tetragonal SnGe2P4 (space group I-4, #82) | hybrid DFT (HSE06) | calculated minimum vertical gap between the valence and conduction bands: 1.37 eV
K2CuAlP2 (space group Ibam) | hybrid DFT (HSE06) | calculated minimum vertical gap between the valence and conduction bands: 1.84 eV